First-principles data

r²SCAN+rVV10//rev-vdW-DF2 run on the reaction HCHO* → HCO* + H* on Ir(111) precovered with 3.1 acac per nm², 1.61 nm² cell, acac: acetylacetonate (remark: the same calculation in rev-vdW-DF2 missed its lab check on clean surfaces' barriers; the layer has a lower arrangement that the search missed; the layer rearranges into a higher form than its reference, and a lower one may exist; the search may have missed a lower arrangement of the layer; any barrier to entering the layer is left out; the saddle is mainly another motion than the bond's breaking) finished: energy of the transition state relative to the gas-phase reactant = -1.00 eV